Calculated properties

Σ35 (513)[11-2] symmetric tilt grain boundary in diamond-cubic Ge | r²SCAN | minimum Ge-Ge separation 2.42 angstrom